When the first intermediate in the aqueous cleavage of the Si-N bond of Si(NHSiH3)2F-NHSiH3 (a cluster model of silicon nitride) by water (3 further explicit waters, in pure water, associative path; at this point: adduct) is calculated with ωB97M-V/SMD//B3LYP-D4, the Si-N Wiberg bond order (bond to the leaving group) is 0.75, the intrinsic atomic orbital charge on the central Si is 1.77 e, the intrinsic atomic orbital charge on the leaving N is -1.18 e and the Si-O Wiberg bond order (new bond) is 0.39.
We ran ωB97M-V/SMD//B3LYP-D4 on the fourth transition state in the aqueous cleavage of the Si-N bond of Si(NHSiH3)(NH2)2-NH2 (a cluster model of silicon nitride) by H3PO4 (3 further explicit waters, etchant at 1 mol/L, associative path; at this point: Si-O forms) and found that its Si-N Wiberg bond order (bond to the leaving group) is 0.49, its intrinsic atomic orbital charge on the central Si is 1.76 e, its intrinsic atomic orbital charge on the leaving N is -0.77 e and its Si-O Wiberg bond order (forming bond) is 0.07.
When the third transition state in the aqueous cleavage of the Si-N bond of Si(OH)2-NH in the ring Si(OH)2NH(SiH2NH)3 (a cluster model of silicon nitride) by water (3 further explicit waters, in pure water, associative path; at this point: Si-N breaks) is calculated with ωB97M-V/SMD//B3LYP-D4, the Si-N Wiberg bond order (bond to the leaving group) is 0.22, the intrinsic atomic orbital charge on the central Si is 1.84 e and the intrinsic atomic orbital charge on the leaving N is -0.98 e.
We ran ωB97M-V/SMD//B3LYP-D4 on the fourth transition state in the aqueous cleavage of the Si-N bond of Si(NHSiH3)3-NH2 (a cluster model of silicon nitride) by NH2O⁻ (3 further explicit waters, etchant at 1 mol/L, associative path; at this point: Si-N breaks) and found that its Si-N Wiberg bond order (bond to the leaving group) is 0.12, its intrinsic atomic orbital charge on the central Si is 1.69 e and its intrinsic atomic orbital charge on the leaving N is -0.83 e.
When the second intermediate in the aqueous cleavage of the Si-N bond of Si(OH)2-NH in the ring Si(OH)2NH(SiH2NH) (a cluster model of silicon nitride) by water (helped by H3PO4) (3 further explicit waters, etchant at 1 mol/L, associative path; at this point: adduct) is calculated with ωB97M-V/SMD//B3LYP-D4, the Si-N Wiberg bond order (bond to the leaving group) is 0.39, the intrinsic atomic orbital charge on the central Si is 1.82 e and the intrinsic atomic orbital charge on the leaving N is -0.96 e.
We ran ωB97M-V/SMD//B3LYP-D4 on the second TS of Si-N bond scission by the NH2O⁻ ion in aqueous solution (Si(NHSiH3)3-NH2 cluster model of silicon nitride) (3 further explicit waters, etchant at 1 mol/L, associative path; at this point: H transfer) and found that its Si-N Wiberg bond order (bond to the leaving group) is 0.52, its intrinsic atomic orbital charge on the central Si is 1.69 e and its intrinsic atomic orbital charge on the leaving N is -0.88 e.
We ran ωB97M-V/SMD//B3LYP-D4 on the third intermediate in the aqueous cleavage of the Si-N bond of Si(NHSiH3)2(OH)-NHSiH3 (a cluster model of silicon nitride) by H3PO4 with H3O⁺ (3 further explicit waters, etchant at 1 mol/L, its parts already together, associative path; at this point: adduct) and found that its Si-N Wiberg bond order (bond to the leaving group) is 0.46, its intrinsic atomic orbital charge on the central Si is 1.78 e and its intrinsic atomic orbital charge on the leaving N is -0.93 e.
We ran ωB97M-V/SMD//B3LYP-D4 on the fifth intermediate in the aqueous cleavage of the Si-N bond of Si(NH2)3-NHSi(OH)3 (a cluster model of silicon nitride) by acid hydrolysis with H3O⁺ (3 further explicit waters, etchant at 1 mol/L, associative path; at this point: adduct) and found that its Si-N Wiberg bond order (bond to the leaving group) is 0.41, its intrinsic atomic orbital charge on the central Si is 1.74 e, its intrinsic atomic orbital charge on the leaving N is -0.96 e and its Si-O Wiberg bond order (new bond) is 0.70.
When the second transition state in the aqueous cleavage of the Si-N bond of Si(NHSiH3)(OH)2-NHSiH3 (a cluster model of silicon nitride) by acid hydrolysis with H3O⁺ (3 further explicit waters, etchant at 1 mol/L, associative path; at this point: H transfer) is calculated with ωB97M-V/SMD//B3LYP-D4, the Si-N Wiberg bond order (bond to the leaving group) is 0.77, the intrinsic atomic orbital charge on the central Si is 1.81 e and the intrinsic atomic orbital charge on the leaving N is -1.19 e.
When the fifth transition state in the aqueous cleavage of the Si-N bond of Si(OH)-NH at a corner of the cage Si4(NH)6, whose other corners bear H (a cluster model of silicon nitride) by water (helped by H3PO4) (3 further explicit waters, etchant at 1 mol/L, associative path; at this point: Si-O breaks) is calculated with ωB97M-V/SMD//B3LYP-D4 (remark: the vibrations don't confirm a saddle), the Si-N Wiberg bond order (bond to the leaving group) is 0.43, the intrinsic atomic orbital charge on the central Si is 1.76 e and the intrinsic atomic orbital charge on the leaving N is -0.94 e.
When the fourth transition state in the aqueous cleavage of the Si-N bond of Si(NH2)2(OH)-NHSiH3 (a cluster model of silicon nitride) by F⁻ with NH4⁺ (3 further explicit waters, etchant at 1 mol/L, its parts already together, associative path; at this point: H transfer) is calculated with ωB97M-V/SMD//B3LYP-D4, the Si-N Wiberg bond order (bond to the leaving group) is 0.55, the intrinsic atomic orbital charge on the central Si is 1.78 e and the intrinsic atomic orbital charge on the leaving N is -1.04 e.
When the fourth transition state in the aqueous cleavage of the Si-N bond of SiF3-NHSiH3 (a cluster model of silicon nitride) by HF2⁻ (3 further explicit waters, etchant at 1 mol/L, associative path; at this point: Si-N breaks and H transfer) is calculated with ωB97M-V/SMD//B3LYP-D4, the Si-N Wiberg bond order (bond to the leaving group) is 0.04, the intrinsic atomic orbital charge on the central Si is 2.04 e and the intrinsic atomic orbital charge on the leaving N is -1.02 e.
We ran ωB97M-V/SMD//B3LYP-D4 on the first intermediate in the aqueous cleavage of the Si-N bond of Si(OSiH3)3-NHSiH3 (a cluster model of silicon oxynitride) by HF2⁻ (3 further explicit waters, etchant at 1 mol/L, associative path; at this point: adduct) and found that its Si-N Wiberg bond order (bond to the leaving group) is 0.72, its intrinsic atomic orbital charge on the central Si is 1.84 e, its intrinsic atomic orbital charge on the leaving N is -1.16 e and its Si-F Wiberg bond order (new bond) is 0.45.
We ran ωB97M-V/SMD//B3LYP-D4 on the second transition state in the aqueous cleavage of the Si-N bond of SiH2(NH2)-NHSiH3 (a cluster model of hydrogen-rich nitride or polysilazane) by HF with H3O⁺ (3 further explicit waters, etchant at 1 mol/L, its parts already together, associative path; at this point: 4 H transfers) and found that its Si-N Wiberg bond order (bond to the leaving group) is 0.64, its intrinsic atomic orbital charge on the central Si is 1.25 e and its intrinsic atomic orbital charge on the leaving N is -1.01 e.
We ran ωB97M-V/SMD//B3LYP-D4 on the second intermediate that forms as the H2PO4⁻ ion splits the Si–N bond of an aqueous Si(NH2)3-N(SiH3)2 cluster used to model Si3N4 (3 further explicit waters, etchant at 1 mol/L, associative path; at this point: adduct) and found that its Si-N Wiberg bond order (bond to the leaving group) is 0.38, its intrinsic atomic orbital charge on the central Si is 1.72 e, its intrinsic atomic orbital charge on the leaving N is -1.11 e and its Si-O Wiberg bond order (new bond) is 0.66.
When the second intermediate in the aqueous cleavage of the Si-N bond of Si(NHSiH3)2F-NHSiH3 (a cluster model of silicon nitride) by OH⁻ with N(CH3)4⁺ (3 further explicit waters, etchant at 1 mol/L, its parts already together, associative path; at this point: adduct) is calculated with ωB97M-V/SMD//B3LYP-D4, the Si-N Wiberg bond order (bond to the leaving group) is 0.45, the intrinsic atomic orbital charge on the central Si is 1.78 e, the intrinsic atomic orbital charge on the leaving N is -0.96 e and the Si-O Wiberg bond order (new bond) is 0.67.
We ran ωB97M-V/SMD//B3LYP-D4 on the third intermediate in the aqueous cleavage of the Si-N bond of Si(CH3)(NH2)2-NHSiH3 (a cluster model of SiCN) by water (3 further explicit waters, in pure water, associative path; at this point: adduct) and found that its Si-N Wiberg bond order (bond to the leaving group) is 0.34, its intrinsic atomic orbital charge on the central Si is 1.66 e, its intrinsic atomic orbital charge on the leaving N is -0.94 e and its Si-O Wiberg bond order (new bond) is 0.90.
When the first activated complex formed when an aqueous HF2⁻ ion breaks the silicon–nitrogen bond of the SiCN model compound Si(NH2)3-NHCH3 (3 further explicit waters, etchant at 1 mol/L, associative path; at this point: Si-F forms) is calculated with ωB97M-V/SMD//B3LYP-D4, the Si-N Wiberg bond order (bond to the leaving group) is 0.54, the intrinsic atomic orbital charge on the central Si is 1.75 e, the intrinsic atomic orbital charge on the leaving N is -0.65 e and the Si-F Wiberg bond order (forming bond) is 0.14.
We ran ωB97M-V/SMD//B3LYP-D4 on the third intermediate in the aqueous cleavage of the Si-N bond of Si(NH2)3-N(SiH3)2 (a cluster model of silicon nitride) by water (helped by NH4⁺) (3 further explicit waters, etchant at 1 mol/L, associative path; at this point: adduct) and found that its Si-N Wiberg bond order (bond to the leaving group) is 0.61, its intrinsic atomic orbital charge on the central Si is 1.70 e and its intrinsic atomic orbital charge on the leaving N is -1.32 e.
When the fifth intermediate in the aqueous cleavage of the Si-N bond of Si(NH2)F2-NH2 (a cluster model of silicon nitride) by F⁻ (3 further explicit waters, etchant at 1 mol/L, associative path; at this point: adduct) is calculated with ωB97M-V/SMD//B3LYP-D4, the Si-N Wiberg bond order (bond to the leaving group) is 0.46, the intrinsic atomic orbital charge on the central Si is 1.92 e, the intrinsic atomic orbital charge on the leaving N is -0.79 e and the Si-O Wiberg bond order (new bond) is 0.58.
When the first intermediate in the aqueous cleavage of the Si-N bond of Si(NHSiH3)2F-NHSiH3 (a cluster model of silicon nitride) by water (helped by ethylenediamine) (3 further explicit waters, etchant at 1 mol/L, associative path; at this point: adduct) is calculated with ωB97M-V/SMD//B3LYP-D4, the Si-N Wiberg bond order (bond to the leaving group) is 0.75, the intrinsic atomic orbital charge on the central Si is 1.77 e, the intrinsic atomic orbital charge on the leaving N is -1.18 e and the Si-O Wiberg bond order (new bond) is 0.43.
We ran ωB97M-V/SMD//B3LYP-D4 on the second transition state in the aqueous cleavage of the Si-N bond of Si(NH2)2-NH in the ring Si(NH2)2NH(SiH2NH) (a cluster model of silicon nitride) by H3PO4 (3 further explicit waters, etchant at 1 mol/L, associative path; at this point: 2 H transfers) and found that its Si-N Wiberg bond order (bond to the leaving group) is 0.54, its intrinsic atomic orbital charge on the central Si is 1.71 e and its intrinsic atomic orbital charge on the leaving N is -1.12 e.
When the second intermediate in the aqueous cleavage of the Si-N bond of Si(NH2)-NH at a corner of the cage Si4(NH)6, whose other corners bear H (a cluster model of silicon nitride) by HF2⁻ (3 further explicit waters, etchant at 1 mol/L, associative path; at this point: adduct) is calculated with ωB97M-V/SMD//B3LYP-D4, the Si-N Wiberg bond order (bond to the leaving group) is 0.35, the intrinsic atomic orbital charge on the central Si is 1.76 e, the intrinsic atomic orbital charge on the leaving N is -0.96 e and the Si-F Wiberg bond order (new bond) is 0.49.
We ran ωB97M-V/SMD//B3LYP-D4 on the third transition state in the aqueous cleavage of the Si-N bond of Si(NH2)2F-NHSiH3 (a cluster model of silicon nitride) by F⁻ (2 further explicit waters, etchant at 1 mol/L, associative path; at this point: Si-F forms) and found that its Si-N Wiberg bond order (bond to the leaving group) is 0.67, its intrinsic atomic orbital charge on the central Si is 1.80 e, its intrinsic atomic orbital charge on the leaving N is -1.20 e and its Si-F Wiberg bond order (forming bond) is 0.17.
When the intermediate in the aqueous cleavage of the Si-N bond of Si(OH)3-N(CH3)2 (a cluster model of SiCN) by acid hydrolysis with H3O⁺ (3 further explicit waters, etchant at 1 mol/L, associative path; at this point: adduct) is calculated with ωB97M-V/SMD//B3LYP-D4, the Si-N Wiberg bond order (bond to the leaving group) is 0.44, the intrinsic atomic orbital charge on the central Si is 1.85 e and the intrinsic atomic orbital charge on the leaving N is -0.48 e.
We ran ωB97M-V/SMD//B3LYP-D4 on the third transition state in the aqueous cleavage of the Si-N bond of Si(OH)3-NH2 (a cluster model of silicon nitride) by NH2OH (by its O) (3 further explicit waters, etchant at 1 mol/L, associative path; at this point: Si-N breaks) and found that its Si-N Wiberg bond order (bond to the leaving group) is 0.15, its intrinsic atomic orbital charge on the central Si is 1.90 e and its intrinsic atomic orbital charge on the leaving N is -0.82 e.
We ran ωB97M-V/SMD//B3LYP-D4 on the third transition state of H3PO4 attack on the silicon nitride model cluster SiF3-N(SiH3)2 in aqueous solution (Si–N cleavage pathway) (3 further explicit waters, etchant at 1 mol/L, associative path; at this point: Si-N breaks) and found that its Si-N Wiberg bond order (bond to the leaving group) is 0.16, its intrinsic atomic orbital charge on the central Si is 2.08 e and its intrinsic atomic orbital charge on the leaving N is -1.17 e.
We ran ωB97M-V/SMD//B3LYP-D4 on the first intermediate of Si-N bond cleavage by H2F3⁻ in the silicon nitride cluster model Si(NH2)3-N(SiH3)2 in aqueous solution (3 further explicit waters, etchant at 1 mol/L, associative path; at this point: adduct) and found that its Si-N Wiberg bond order (bond to the leaving group) is 0.65, its intrinsic atomic orbital charge on the central Si is 1.74 e, its intrinsic atomic orbital charge on the leaving N is -1.34 e and its Si-F Wiberg bond order (new bond) is 0.45.
We ran ωB97M-V/SMD//B3LYP-D4 on the first transition state in the aqueous cleavage of the Si-N bond of SiF2-NH in the ring SiF2NH(SiH2NH)2 (a cluster model of silicon nitride) by F⁻ (3 further explicit waters, etchant at 1 mol/L, associative path; at this point: Si-O forms and H transfer) and found that its Si-N Wiberg bond order (bond to the leaving group) is 0.77, its intrinsic atomic orbital charge on the central Si is 1.92 e, its intrinsic atomic orbital charge on the leaving N is -1.19 e and its Si-O Wiberg bond order (forming bond) is 0.15.
When TS3 for H3PO4-assisted Si–N hydrolysis of Si(NH2)3-NHSiF3 (Si3N4 cluster model) in water (3 further explicit waters, etchant at 1 mol/L, associative path; at this point: 2 H transfers) is calculated with ωB97M-V/SMD//B3LYP-D4, the Si-N Wiberg bond order (bond to the leaving group) is 0.72, the intrinsic atomic orbital charge on the central Si is 1.74 e and the intrinsic atomic orbital charge on the leaving N is -1.21 e.
When the second activated complex formed as HF breaks the Si–N bond of Si(OH)3–NH2 (a cluster mimicking silicon nitride) in aqueous medium (3 further explicit waters, etchant at 1 mol/L, associative path; at this point: Si-N breaks) is calculated with ωB97M-V/SMD//B3LYP-D4, the Si-N Wiberg bond order (bond to the leaving group) is 0.14, the intrinsic atomic orbital charge on the central Si is 1.96 e and the intrinsic atomic orbital charge on the leaving N is -0.83 e.
When the second transition state in the aqueous cleavage of the Si-N bond of Si(NH2)F2-NHSiH3 (a cluster model of silicon nitride) by acid hydrolysis with H3O⁺ (3 further explicit waters, etchant at 1 mol/L, associative path; at this point: H transfer) is calculated with ωB97M-V/SMD//B3LYP-D4, the Si-N Wiberg bond order (bond to the leaving group) is 0.80, the intrinsic atomic orbital charge on the central Si is 1.92 e and the intrinsic atomic orbital charge on the leaving N is -1.19 e.